First-principles data

Compound & Symmetry & Case & Method & Remark & Result & observed \\
\hline
GeSbTe & Pnna & sheet, 2 layers & HISS & - & electron band mass 0.48 m_0 & - \\
Al & R-3m & (10-10) surface, 10.7 Å film & HSE06 hybrid DFT & - & theoretical bandgap 0.00 eV & bulk Al (phase not stated): band gap 0 eV (a metal, no gap) \\
Fe2AlB2 & P4/mbm & (101) surface, 8.8 Å film & HISS & - & electronic DOS in a window of about ±0.2 eV centered on the Fermi energy 0.131 states/eV per atom; near-EF spin polarization 38.91 %; largest single-site spin moment (m_max) 2.481 μ_B & - \\
MnFe2Al & I4/mmm & Mg_Mn, site fraction 1/8 & DFT (PBEsol) & doubtful: the moment doesn't fit the electron count, so bands are partly filled on this k-mesh & theoretical ε(lowest unoccupied) − ε(highest occupied) 0.000 eV & - \\
CaCo4As2 & - & slab model of the (100) surface, roughly 14 angstroms thick, using the ordered phase's crystallographic axes, outermost arsenic atoms replaced by bismuth & vdW-DF-cx & - & workfunction 3.74 eV & - \\
Pt3Ag5 & R-3m & Cd substituting for Ag (site 1 of 3), 1 in 20 & DFT (PBEsol) & - & electronic DOS in a window of about ±0.4 eV centered on the Fermi energy 0.415 states/eV per atom & - \\
Ta5VMo4 & P4/mmm & (110) surface, 9.0 Å film & DFT (PBEsol) & - & electronic DOS in a window of about ±0.2 eV centered on the Fermi energy 0.948 states/eV per atom & - \\
NaFeSe2O8 & C2/m & Cl substituting for O (site 3 of 3), 1 in 24 & DSH & - & theoretical ε(lowest unoccupied) − ε(highest occupied) 2.734 eV; net spin magnetisation per cell 14 μ_B; largest single-site spin moment (m_max) 4.418 μ_B & - \\
Ag3NO3Se & R3c & Sn_Se, site fraction 1/4 & PBEsol+D3(BJ) & doubtful: it includes the strain energy of another functional's geometry & substitutional energy -0.60 eV & - \\
Mg4Pt5Cu(101) & P4/mmm & d_slab = 11.6 Å & r2SCAN meta-GGA & - & theoretical bandgap 0.00 eV & - \\
BeCd3Te4 & I-42m & - & DFT (PBEsol) & - & elastic stiffness constant C44 24.36 GPa; Poisson's ratio (Voigt–Reuss–Hill average) 0.324; isotropic aggregate VP 3.474 km/s; aggregate shear-wave velocity VS 1.773 km/s; Debye temperature from elastic constants 188.9 K & - \\
MgO (magnesium oxide) & Fm-3m & - & WC & - & optical transition energy (median) 11.23 eV & - \\
Ca4YSe5 & I4/mmm & (100) surface, 8.2 Å film & DFT (PBEsol) & - & surface energy γ 0.91 J/m² & - \\
RuIr(110) & I41/amd & d_slab = 9.4 Å & vdW-DF-cx & - & workfunction 4.96 eV & - \\
AuSiAs & P1 & P_Si (site 2 of 2), site fraction 1/12 & mBEEF & doubtful: it includes the strain energy of another functional's geometry & substitutional energy 0.33 eV & - \\
V4C2PS(11-20) & P-6m2 & d_slab = 6.1 Å & DFT-LDA & - & electronic DOS in a window of about ±0.2 eV centered on the Fermi energy 0.944 states/eV per atom & - \\